Simulation summary

According to r2SCAN on r2SCAN+rVV10 geometries, one N2 molecule in SiO2 with an amorphous structure (closest guest–host pair N···O at 2.59 Å, in one cell's bottleneck, bounded by a ring of 8 Si plus 8 O and centred 2.04 Å from the nearest atom of the glass without the guest) (remark: not checked against measurements; a learned potential made the glass) has an activation energy for permeation, from the gas phase to the top of the easiest path through the glass of 1.17 eV and a migration barrier from the lowest-energy site to the highest saddle point on the most favorable path through the glass of 1.27 eV. At the r2SCAN+rVV10 level, one H2O molecule in organosilicate glass (SiCOH) with two methyl groups to three Si (modelled as Si27C18O45H54) (at one cell's bottleneck, centred 2.37 Å from the nearest atom of the undisturbed glass, closest contact H to H 2.08 Å) (remark: not checked against measurements; the glass is a bond-switching model; a lower path may be missing) shows an activation energy for permeation, from the gas phase to the top of the easiest path through the glass of -0.21 eV, a migration barrier from the lowest-energy site to the highest saddle point on the most favorable path through the glass of 0.33 eV and a ΔZPE (permeation barrier) of 0.04 eV.